formula & space group & method & result & observed \\
\hline
orthorhombic AuCl$_4$PdRb & Imma & DFT-r2SCAN & density ρ 4.30 g/cc; E$_{hull}$ (compound itself excluded from the hull) 86 meV/atom; crystal binding energy relative to isolated atoms 2.90 eV atom⁻¹ & - \\
rhombohedral zinc cyanamide & R$\bar{3}$m & r2SCAN+D4 & density ρ 4.18 g/cc & - \\
Pt2SnTm & P63/mmc & DFT-r2SCAN & density ρ 14.29 g/cc; E$_{hull}$ (compound itself excluded from the hull) -24 meV/atom; density of states at the Fermi level 0.41 per eV per atom & - \\
rhombohedral PTe$_2$Ti$_2$ & R$\bar{3}$m & r2SCAN+rVV10 & density ρ 5.73 g/cc; E$_{hull}$ (compound itself excluded from the hull) -11 meV/atom; crystal binding energy relative to isolated atoms 4.72 eV atom⁻¹; density of states at the Fermi level 0.40 per eV per atom & - \\
triclinic Br$_3$ClH$_4$NP & P$\bar{1}$ & r2SCAN+D4 & density ρ 2.64 g/cc & - \\
trigonal cesium tungstate & P$\bar{3}$m1 & DFT-r2SCAN & density ρ 5.08 g/cc; E$_{hull}$ (compound itself excluded from the hull) 15 meV/atom; crystal binding energy relative to isolated atoms 5.32 eV atom⁻¹ & - \\
tetragonal Cu$_2$La$_2$Sc & P4/mbm & DFT-PBE & density ρ 6.02 g/cc; E$_{hull}$ (compound itself excluded from the hull) 80 meV/atom; crystal binding energy relative to isolated atoms 4.03 eV atom⁻¹; density of states at the Fermi level 1.16 per eV per atom & - \\
monoclinic MoO$_8$V$_2$ & C2 & DFT-r2SCAN & density ρ 3.11 g/cc; E$_{hull}$ (compound itself excluded from the hull) 45 meV/atom; crystal binding energy relative to isolated atoms 5.71 eV atom⁻¹ & - \\
monoclinic Fe$_2$O$_5$P & C2/c & r2SCAN+U & density ρ 4.11 g/cc; E$_{hull}$ (compound itself excluded from the hull) 2 meV/atom & Fe2O5P (Pnma): density = 4.18 g/cm³ (single crystal, direct density measurement) \\
orthorhombic CoK$_2$Mn$_2$S$_4$ & C222 & DFT-r2SCAN & density ρ 3.04 g/cc; E$_{hull}$ (compound itself excluded from the hull) 14 meV/atom; crystal binding energy relative to isolated atoms 3.88 eV atom⁻¹ & - \\
orthorhombic Cu$_2$TlY$_2$ & Cmmm & DFT-r2SCAN & density ρ 7.87 g/cc; E$_{hull}$ (compound itself excluded from the hull) -8 meV/atom; crystal binding energy relative to isolated atoms 3.99 eV atom⁻¹; density of states at the Fermi level 0.72 per eV per atom & - \\
monoclinic germylrubidium & P2$_1$/m & DFT-r2SCAN & density ρ 2.83 g/cc; E$_{hull}$ (compound itself excluded from the hull) -36 meV/atom; crystal binding energy relative to isolated atoms 2.52 eV atom⁻¹ & - \\